Calculated properties

formula, symmetry, system, experiment, theory, remark, result
ZrSnS2Se2, Pm, "sheet, 1 layer", -, PBE+D3(BJ), -, cleavage energy 0.36 J/m2
Fe2Ni2B3, C2/c, -, -, LDA, "doubtful: the average over energy may be far from the value at the Fermi level itself, and can even change the other way", density of states within about 0.4 eV of the Fermi level 0.713 states/eV per atom
MgSe2O5, Pbcn, "neutral V_O (site 2 of 3), supercell of 32 atoms", -, r2SCAN, -, largest shift of a host atom 0.185 Å
AgCuIn4, Cmme, -, -, PBEsol, -, formation energy -0.03 eV/atom
rutile-type ZrO2, P42/mnm, "(100) surface, 9.7 Å film", ZrO2 (phase not stated): electron affinity 2.07 eV, LDA, -, electron affinity 3.98 eV
Ti2C, I41/amd, "P_C, site fraction 1/8", -, RPBE, -, density of states within about 0.4 eV of the Fermi level 0.595 states/eV per atom
LiAsSe2, C2/m, "(110) surface, 16.2 Å film", -, PBE, -, ionization energy 4.99 eV
HfN, P63/mmc, "(10-10) surface, 5.4 Å film", -, PBE, doubtful: it includes the strain energy of another functional's geometry, surface energy 2.12 J/m2
RhCo3Si4, R3, "Ir_Rh, biaxially strained by +1.6% in the (0001) plane ({111} in cubic notation), substituted fraction 1/4", -, LAK, doubtful: it includes the strain energy of another functional's geometry, substitution energy 0.06 eV
SnSi2Ge3, P3m1, -, -, PBEsol, -, elastic constant C44 39.83 GPa
KBa3Ru2O9, P63/mmc, "neutral O vacancy (6-fold site), 30-atom cell", -, PBE, "doubtful: the moment doesn't fit the electron count, so bands are partly filled on this k-mesh", net spin moment of the cell 8.665 μB; largest spin moment on one atom 1.178 μB
IrSn4, Ccce, "(001) facet, 6.3 Å thick layer", -, PBEsol, doubtful, density of states within about 0.2 eV of the Fermi level 0.868 states/eV per atom
zinc-blende GaN, F-43m, "(110) facet, 4.8 Å thick layer", GaN (P63mc): ionisation energy 7.5 eV (p-type; sum of electron affinity and band gap), HSE06@PBE, -, ionization energy 6.45 eV
ZrWTe8, P422, "(100) facet, 13.0 Å thick layer", -, revPBE, -, work function 4.49 eV
NbSe2, R-3m, "nanosheet, 2L", -, PBE+D3(BJ), -, density of states within about 0.2 eV of the Fermi level 0.602 states/eV per atom
L12 Pt3Mn, -, "(111) facet, 4.5 Å thick layer", -, PBE, doubtful, density of states within about 0.2 eV of the Fermi level 1.089 states/eV per atom; spin polarisation near the Fermi level -1.91 %
Ca4BiSbO, Cmcm, -, -, LDA, -, formation energy -1.75 eV/atom
Ga3P2Sb, Imm2, "(010) facet, 12.2 Å thick layer", -, RPBE, -, electron affinity 3.68 eV
GaP, P3m1, "Si_P, site fraction 1/18", -, PBE, doubtful, substitution energy 1.73 eV
Zn3CdTe2Se2, Cmm2, -, -, r2SCAN, -, hole mass (harmonic mean over directions) 0.250 m_e; energy of mixing from Zn3CdTe4 and Zn3CdSe4 in the P-43m structure 21.89 meV/atom
Pb3C2Ge, P3m1, "(11-20) facet, 4.0 Å thick layer", -, PBE+D3, doubtful: it includes the strain energy of another functional's geometry, surface energy 0.68 J/m2
Cd4S2TeSe, Pm, -, -, PBE, -, density 5.085 g/cm³; mean distance to the nearest neighbour 2.621 Å; mean distance from Se to its 4 nearest neighbours 2.674 Å; mean distance from Te to its 4 nearest neighbours 2.810 Å
monoclinic Cr3Se4, -, "(001) facet, 17.2 Å thick layer", -, PBEsol, -, net magnetic moment 1.43 μB/atom
GaAlSb2, P-4m2, "neutral Al vacancy, 32-atom cell", -, PBEsol, -, mean outward shift of the defect site's first shell of neighbours -0.349 Å; largest shift of a host atom 0.360 Å
Mg3F2Br4, I4/mmm, "(100) surface, 7.7 Å film", -, PBEsol, -, mean distance to the nearest neighbour 2.256 Å; distance between the film's outermost nuclei 7.885 Å; shortest distance between two atoms 1.887 Å
TaNbWC3, I4mm, -, -, PBEsol, -, density of states within about 0.4 eV of the Fermi level 0.364 states/eV per atom
HfS3, P21/m, "nanosheet, 2L", -, vdW-DF2, -, ionization energy 6.22 eV
Sc2ZrAs2Se2, Pmmm, "S_Se (next to 2 Sc and 2 Zr), site fraction 1/8", -, LDA, -, lattice constant a 5.293 Å; lattice constant b 5.287 Å; lattice constant c 5.301 Å; mean distance from the doped site to its 4 nearest neighbours 2.576 Å; change in volume per atom -0.736 %
WC-type MoN, -, -, -, PBE, -, density of states at the Fermi level 0.524 states/eV per atom; mean Fermi velocity 6.539 10⁵ m/s
SiO2, -, "film, in (0001) orientation,, around 9 angstroms thick, outermost oxygen swapped out for sulfur", -, PBE, -, ionization energy 7.13 eV
Co5Pd, Cm, "neutral Co vacancy (site 4 of 5), 36-atom cell, Pd-rich", -, WC, doubtful: it includes the strain energy of another functional's geometry, formation energy 2.26 eV
ordered MoS0.5Te1.5, P3m1, "neutral V_S, 24-atom host supercell, chemical potentials taken from the elemental phases", -, PBE, doubtful: it includes the strain energy of another functional's geometry, formation energy 3.15 eV